First-principles data

With r2SCAN, we obtain for Ir_Co in CoNi2Zn (I4/mmm) (1 in every 8 substituted) a substitutional energy of 0.05 eV. With PBEsol+DMFT, we obtain for CsMnVCl6 (P312) a largest persistent d-electron local moment in the paramagnet of 4.859 μB and a maximum instantaneous local moment of a d shell of 4.873 μB. With HSE06, we obtain for neutral Au_Pd in Pd2AuSn4 (R-3m) (28 atoms/cell) a density of electronic states g(E) within roughly 0.4 eV on either side of the Fermi level of 0.307 states/eV per atom. With WC, we obtain for the (10-10) face of Sr2RhGa6 (P-3m1) (20.8 Å thin film) a workfunction of 2.22 eV. With r2SCAN, we obtain for S_I in SrHOI (P63mc) (1 in every 8 substituted) an a-axis lattice constant of 4.249 Å, a cell parameter along the c axis of 11.43 Å, a mean distance between the dopant and its 13 nearest neighbours of 3.461 Å and a change in cell volume per atom of -2.059 %. Calculations on Br substituting for F in a sheet of CuF3 (1 in 24) with r2SCAN (remark: doubtful) yield an E_vac − E_VBM of 9.28 eV. Calculations on Hf_Ti in MgTiCu4In2 (P4/mmm) (1 in every 4 substituted) with PBEsol yield a substitutional energy of -0.11 eV. With r2SCAN, we obtain for Ca2Y3S6 (C2/m) an a-axis lattice constant of 6.828 Å, a unit-cell parameter b of 11.81 Å and a cell parameter along the c axis of 6.919 Å.